Q: What does r2SCAN meta-GGA give for monoclinic Co2Mn3 (C2/c)?
A: The E_f is 0.40 eV per atom.

Task: estimate the HSE06 hybrid DFT result for monoclinic ordered Sc0.25In0.25Al0.5N (010) (C2/m) (film 7.6 angstroms in thickness).
Answer: ionization potential (IP) 4.61 eV

Q: What does r2SCAN meta-GGA give for orthorhombic SnAg5 (010) (Cmmm) (film 18.1 angstroms in thickness)?
A: The work function Φ is 4.16 eV.

Q: What does SCAN+rVV10 give for a S-on-O substitution in β-plumbic oxide (P42/mnm) (site fraction 1/16) (remark: doubtful: it includes the strain energy of another functional's geometry)?
A: The substitutional energy is 2.33 eV.

Task: estimate the HSE12s result for tetragonal PtCoFe (100) (I4mm) (film 6.7 angstroms in thickness).
Answer: density of electronic states g(E) within roughly 0.2 eV on either side of the Fermi level 0.293 states/eV per atom, spin polarisation near the Fermi level -22.67 % and largest atomic spin magnetic moment 3.523 μB

Q: What does LDA (VWN) give for tetragonal InPd12Sb3 (P4/mmm)?
A: The density of electronic states g(E) within roughly 0.4 eV on either side of the Fermi level is 0.480 states/eV per atom.

Q: What does r²SCAN+D3(BJ) give for monoclinic Te4As3PS2 (Cm)?
A: The conduction-band effective mass is 0.14 m_0.

Task: estimate the GGA-PBEsol result for a (100) thin film of ordered Cd0.6Zn0.4S (around 8 Å thick, {110} surface in the parent cubic setting, substitutional Se on the outermost S sites).
Answer: mean nearest-neighbour (NN) spacing 2.380 Å, thickness between the outermost atoms 6.746 Å and minimum distance d_min from a substitution site to any atom in the rest of the slab 2.363 Å

Task: estimate the r2SCAN meta-GGA result for a neutral native Mn interstitial in orthorhombic Mn3Rb2Se4 (Ibam) (36 atoms per supercell) (remark: not the ground state).
Answer: greatest distance moved by any host atom 0.178 Å

Q: What does HSE06 hybrid DFT give for monoclinic ScYLa2O6 (010) (P21/c) (film 8.9 angstroms in thickness)?
A: The calculated lowest direct bandgap is 4.560 eV.

Task: estimate the r2SCAN meta-GGA result for an Ag-on-Pd substitution in trigonal Pd2Ca6Ge (P31m) (site fraction 1/6).
Answer: substitutional energy 0.79 eV

Q: What does r2SCAN meta-GGA give for a Sn-on-W substitution in hexagonal Rh3W (P63/mmc) (site fraction 1/6)?
A: The length of lattice vector a is 5.475 Å, the lattice parameter c is 4.375 Å, the average nearest-neighbor distance at the 12-coordinate dopant site is 2.764 Å and the relative change in volume per atom is 1.103 %.

Q: What does Stillinger-Weber (force field) give for monoclinic ordered ZnS0.4Se0.2Te0.4 (010) (Cm) (film 8.1 angstroms in thickness)?
A: The E_surf is 0.88 J m⁻².

Q: What does GFN1-xTB (tight binding) give for trigonal Si35C33O2 (P3) (distant dopant pair) (remark: doubtful: it includes the strain energy of another functional's geometry)?
A: The defect pairing energy (negative when pairing is favourable) is 0.946 eV.

Task: estimate the HSE06 hybrid DFT result for monoclinic Na6H2ClF3 (Cm).
Answer: calculated electronic band gap 4.73 eV

Q: What does GGA-PBEsol give for a Pb-on-Sc substitution in hexagonal scandium monotelluride (ScTe) (P63/mmc) (site fraction 1/16)?
A: The density of electronic states g(E) within roughly 0.4 eV on either side of the Fermi level is 0.610 states/eV per atom.

Q: What does r2SCAN meta-GGA give for the (001) surface of W2Pt4Ni3 (C2/m) (15.1 Å film)?
A: The calculated electronic band gap is 0.00 eV.

Q: What does r²SCAN+rVV10 give for a neutral O vacancy in trigonal PbLaSbO6 (P312) (27 atoms per supercell, pure elements as reference) (remark: doubtful: it includes the strain energy of another functional's geometry)?
A: The ΔEf is 2.80 eV.

Q: What does GGA-PBEsol give for a neutral Pd antisite on the Ni site in tetragonal NiPd2Sc (P4/mmm) (32 atoms per supercell)?
A: The density of electronic states g(E) within roughly 0.4 eV on either side of the Fermi level is 0.871 states/eV per atom, the spin polarisation near the Fermi level is -15.94 % and the largest atomic spin magnetic moment is 0.256 μB.

Task: estimate the GGA-PBEsol result for a neutral In vacancy (next to 1 Au, 1 Cu and 6 Sn) in AuCuInSn3 (P3m1) (36-atom cell).
Answer: density of electronic states g(E) within roughly 0.4 eV on either side of the Fermi level 0.406 states/eV per atom

Q: What does r2SCAN meta-GGA give for a (110) thin film of Al2CoIr (film thickness ~10 Å)?
A: The magnetization M is 0.09 Bohr magnetons per atom.

Task: estimate the HSE06 hybrid DFT result for trigonal Sc2YS3 (11-20) (P-3m1) (film 7.4 angstroms in thickness).
Answer: work function Φ 2.84 eV

Task: estimate the r²SCAN+SOC result for tetragonal Pt2LaMg2 (100) (I4/mmm) (film 10.2 angstroms in thickness).
Answer: work function Φ 3.50 eV

Task: estimate the GGA-PBEsol result for the (001) surface of Ag3In (Pmmn) (5.1 Å film).
Answer: density of electronic states g(E) within roughly 0.2 eV on either side of the Fermi level 0.360 states/eV per atom